Q: What does DFT (r2SCAN) give for Pt2In2Ga (Immm)?
A: The ρλ figure of merit along the worst transport axis is 18.7 ×10⁻¹⁶ Ω m².

Q: What does DFT (r2SCAN) give for PrZr3F15 (R3m)?
A: The density of states effective mass for electrons is 28 m₀, the effective density of states at the conduction band edge at 300 K is 3.6e+21 cm^-3, the CB1–CB2 separation is 0.00 eV, the m$_h$* is 23 m₀, the effective hole mass for density of states calculations is 15 m₀ and the effective DOS N$_v$ (T = 300 K) is 1.5e+21 cm^-3.

Q: What does r2SCAN+rVV10 give for C18H14N2O3S (P-1)?
A: The electron effective mass at 21° from [1$\bar{1}$0] is 3.5 m₀, the electron effective mass at 5° from [01$\bar{1}$] is 9.7 m₀ and the electron effective mass at 15° from [111] is 20 m₀.

Task: estimate the DFT (r2SCAN) result for GaO (P41212).
Answer: shear modulus μ 36.4 GPa, Young's modulus 97.5 GPa, lateral contraction ratio ν 0.34, density 4.44 g/cm^3, bulk modulus −V(∂P/∂V) 98.0 GPa and universal anisotropy index (5G_V/G$_R$ + K$_V$/K$_R$ − 6) 2.2